When NbWO5 (I4mm) is calculated with r²SCAN (remark: doubtful: it includes the strain energy of another functional's geometry), the formation energy is -2.36 eV per atom.
We ran r²SCAN+rVV10 on BiSb3Te6 (R3m) (remark: doubtful: it includes the strain energy of another functional's geometry) and found that its formation energy is -0.16 eV per atom.
We ran MACE-MPA-0 (machine-learned potential) on ThGa2C (R-3m) and found that its formation energy is 0.12 eV per atom.
We ran GGA-PBEsol on AgCuPdSn (Pm) and found that its formation energy is -0.19 eV per atom.
We ran SevenNet-0 (machine-learned potential) on ThPb3 (Pm-3m, cubic) and found that its formation energy is -0.27 eV per atom.
When Y2ScAlO6 (P4/mmm, tetragonal) is calculated with GGA-PBE (remark: doubtful: it includes the strain energy of another functional's geometry), the formation energy is -3.08 eV per atom.
We ran rSCAN on Mg6SnAs (Amm2, orthorhombic) (remark: doubtful: it includes the strain energy of another functional's geometry) and found that its formation energy is -0.13 eV per atom.
When TiTaAl4 (Amm2, orthorhombic) is calculated with GGA-PBE, the formation energy is -0.30 eV per atom.
When CdZn3O4 (R3m, rhombohedral) is calculated with r²SCAN, the formation energy is -1.47 eV per atom.
We ran r²SCAN on InGaPAs (R3m, rhombohedral) and found that its formation energy is -0.42 eV per atom.
We ran GGA-PBE on HgZn4Se3Te2 (R3m) (remark: doubtful: it includes the strain energy of another functional's geometry) and found that its formation energy is -0.47 eV per atom.
We ran PET-MAD-S 1.6 (machine-learned potential) on Al2Te3 (Cc) and found that its formation energy is -0.57 eV per atom. In the lab, Al2Te3 (phase not stated) shows a formation enthalpy of -78 kcal/mol (298 K, combustion microbomb calorimetry).
We ran LDA on MgZnO2 (R-3m, rhombohedral) (remark: doubtful: it includes the strain energy of another functional's geometry) and found that its formation energy is -2.29 eV per atom.
We ran r²SCAN on SnSe2O6 (Pa-3, cubic) and found that its formation energy is -1.17 eV per atom.
When Nb2CrSi6 (C222, orthorhombic) is calculated with PET-OMat-S (machine-learned potential), the formation energy is -0.42 eV per atom.
When vanadium(III) oxyfluoride (R-3m, rhombohedral) is calculated with GGA-PBEsol (remark: doubtful: it includes the strain energy of another functional's geometry), the formation energy is -2.38 eV per atom.